Crystal & Symmetry & Method & Remark & Mixing enthalpy with respect to I4/mcm PbSe$_{2}$ and I4/mcm PbS$_{2}$ [meV/atom] \\
\hline
orthorhombic PbSSe & Ima2 & PET-MAD-S 1.6 (machine-learned potential) & doubtful: the cell and its end members may not have kept one structure & 18.87 \\
Pb2Se3S & Fmm2 & r2SCAN & doubtful: the cell and its end members may not have kept one structure & 10.33 \\